Computed values

As1 Ni1 Ti2 (P2$_1$/m, no. 11); MACE-MPA-0 (machine-learned potential); shear modulus (Hill average): 52.90 GPa; Young's modulus (Hill average): 140.5 GPa; Poisson's ratio (Hill average): 0.328; longitudinal speed of sound in a polycrystal: 5.666 km/s; transverse speed of sound in a polycrystal: 2.866 km/s; elastic Debye temperature: 389.7 K
Ge1 Ni10 Si1 (P$\bar{1}$, no. 2); SevenNet-l3i5 (machine-learned potential); shear modulus (Hill average): 61.79 GPa; Young's modulus (Hill average): 168.5 GPa; highest zone-centre vibration of the computed cell: 287.3 cm⁻¹; energy of mixing from Ni5Si and Ni5Ge in the C2/m structure: -0.701 meV/atom; Poisson's ratio (Hill average): 0.364; longitudinal speed of sound in a polycrystal: 5.772 km/s
F6 In1 Rh1 (C2/m, no. 12); rVV10; shear modulus (Hill average): 21.87 GPa; Young's modulus (Hill average): 57.04 GPa; Poisson's ratio (Hill average): 0.304
Ba1 Ga2 In2 (I4/mmm, no. 139); MACE-MPA-0 (machine-learned potential); shear modulus (Hill average): 19.84 GPa; Young's modulus (Hill average): 50.27 GPa; elastic constant C11: 57.29 GPa; elastic constant C12: 22.93 GPa; elastic constant C13: 27.50 GPa; elastic constant C33: 53.37 GPa
In2PSb (I-42d); PET-OMAD-S (machine-learned potential); shear modulus (Hill average): 24.26 GPa; Young's modulus (Hill average): 63.18 GPa; elastic constant C11: 73.95 GPa; elastic constant C12: 42.30 GPa; elastic constant C13: 43.36 GPa; elastic constant C33: 73.47 GPa
Pt1 Se4 Te1 (P$\bar{1}$, no. 2); PET-OMat-S+D3(BJ) (machine-learned potential); shear modulus (Hill average): 16.20 GPa; Young's modulus (Hill average): 43.29 GPa; Poisson's ratio (Hill average): 0.336
Cu1 Mo1 Pt2 (P4/mmm, no. 123); PET-OMat-S (machine-learned potential); shear modulus (Hill average): 94.23 GPa; Young's modulus (Hill average): 245.6 GPa; elastic constant C11: 374.7 GPa; elastic constant C12: 117.5 GPa; elastic constant C13: 158.0 GPa; elastic constant C33: 264.5 GPa
Ag4 Al1 Sc5 (P4/mmm, no. 123); PET-MAD-S 1.6 (machine-learned potential); shear modulus (Hill average): 37.71 GPa; Young's modulus (Hill average): 97.29 GPa; elastic constant C11: 106.3 GPa; elastic constant C12: 61.30 GPa; elastic constant C13: 63.25 GPa; elastic constant C33: 106.2 GPa